Computed values

According to DFT-LDA, a sheet of Mo3WS4Se4 has a unit-cell parameter a of 6.374 Å, an average nearest-neighbour interatomic distance of 2.424 Å and a separation of the outermost nuclei along the surface normal of 3.222 Å.